DFT results

Pd₈Ta (I4/mmm), (100) face, slab thickness = 16.5 Å by BLYP → density of states within about 0.2 eV of the Fermi level 0.826 states/eV per atom
ScZr2Co, (100) film, about 9 Å thick (on the ordered crystal's own axes) by LDA → density of states within about 0.2 eV of the Fermi level 1.409 states/eV per atom
ZnSc₂ (I4/mmm), (100) face, slab thickness = 9.8 Å by HSE06 → density of states within about 0.2 eV of the Fermi level 0.702 states/eV per atom
CuTiZr (I4mm), (100) face, slab thickness = 9.2 Å by HSE06 → density of states within about 0.2 eV of the Fermi level 0.719 states/eV per atom
TaAs2 (I4/mmm), (110) surface, 9.6 Å film by PBEsol → density of states within about 0.2 eV of the Fermi level 0.338 states/eV per atom
Al₆IrSi₂ (P6̄2m) by r2SCAN+SOC → density of states within about 0.2 eV of the Fermi level 0.183 states/eV per atom
In₂Te (Cmcm), (100) face, slab thickness = 4.3 Å by SCAN+rVV10 (remark: doubtful) → density of states within about 0.2 eV of the Fermi level 0.308 states/eV per atom
Ti4CuGa5 (P4/m), (101) surface, 13.1 Å film by r2SCAN+D3(BJ)-ATM → density of states within about 0.2 eV of the Fermi level 0.662 states/eV per atom
Mo₂NbTiN₄ (P6̄m2), (112̄0) face, slab thickness = 7.1 Å by HISS → density of states within about 0.2 eV of the Fermi level 0.379 states/eV per atom
SnGaMn (I4/mmm), (001) face, slab thickness = 6.1 Å by v2-sregTM → density of states within about 0.2 eV of the Fermi level 0.583 states/eV per atom, spin polarisation near the Fermi level 8.21 %, largest spin moment on one atom 3.246 μB
Sc₆S₅ (C2/m), (110) face, slab thickness = 5.2 Å by PBEsol → density of states within about 0.2 eV of the Fermi level 0.929 states/eV per atom
In₃Mg₄ (Immm) by PBEsol → density of states within about 0.2 eV of the Fermi level 0.400 states/eV per atom
Sn₂Rh₂Sr (I4/mmm), (100) face, slab thickness = 6.6 Å by HSE06 → density of states within about 0.2 eV of the Fermi level 0.485 states/eV per atom
In₂Au₃Pd (C2/m), (100) face, slab thickness = 17.8 Å by HSE06 → density of states within about 0.2 eV of the Fermi level 0.267 states/eV per atom
ZnZr₆Sb₂ (P6̄2m), (101̄0) face, slab thickness = 6.6 Å by r2SCAN+SOC → density of states within about 0.2 eV of the Fermi level 1.337 states/eV per atom
In₂Hf₆N (P3̄m1), (0001) face, slab thickness = 20.4 Å by HSE06 → density of states within about 0.2 eV of the Fermi level 0.696 states/eV per atom
tetragonal cerium dicarbide, (110) face, slab thickness = 13.1 Å by HSE06 → density of states within about 0.2 eV of the Fermi level 0.576 states/eV per atom
CoZrC (P6̄2m) by HSE12s → density of states within about 0.2 eV of the Fermi level 0.185 states/eV per atom, spin polarisation near the Fermi level 47.22 %, largest spin moment on one atom 1.833 μB
CoRuCaSi₂ (I4̄m2), (100) face, slab thickness = 12.0 Å by HSEsol → density of states within about 0.2 eV of the Fermi level 0.379 states/eV per atom
PtCo₂Fe (P4mm), (110) face, slab thickness = 7.4 Å by r2SCAN → density of states within about 0.2 eV of the Fermi level 0.843 states/eV per atom, spin polarisation near the Fermi level -59.89 %, largest spin moment on one atom 3.178 μB
ZnNiCoTi (F4̄3m) by LDA → density of states within about 0.2 eV of the Fermi level 0.885 states/eV per atom, mean Fermi velocity 2.726 10⁵ m/s
In₄Ag (I4/mmm) by WC (remark: doubtful) → density of states within about 0.2 eV of the Fermi level 0.379 states/eV per atom
Pt₄BaSi₄ (I4/m), (001) face, slab thickness = 4.6 Å by r2SCAN (remark: doubtful) → density of states within about 0.2 eV of the Fermi level 0.322 states/eV per atom
Ir₈Hf (I4/mmm), (100) face, slab thickness = 8.2 Å by r2SCAN+SOC → density of states within about 0.2 eV of the Fermi level 1.193 states/eV per atom